Simulation summary

Crystal, Space group, Method, Result
Sc2Co2Ge, Immm, DFT (r2SCAN), absolute value of eQV_zz/h at the cobalt nucleus 15.4 MHz; Co NQR frequency ν_NQR (highest line) 3.26 MHz; principal component of the electric field gradient at the germanium site -8.55 ×10²¹ V/m²; quadrupole asymmetry parameter for germanium 0.99; absolute value of eQV_zz/h at the germanium nucleus 40.5 MHz; Ge NQR frequency ν_NQR (highest line) 6.19 MHz
Cu2 Mg2 Sb4 Sr3, "P-3m1, #164", r2SCAN+rVV10, absolute value of eQV_zz/h at the copper nucleus 38.5 MHz; Cu NQR frequency ν_NQR (highest line) 19.2 MHz